DFT results

[PBEsol] trigonal Al5GaN6 (space group P31m), -4.5% strain along [0001], no Poisson relaxation: static dielectric constant = 8.6
[PBE] BiInTe3, sheet (remark: doubtful): ionization energy = 5.26 eV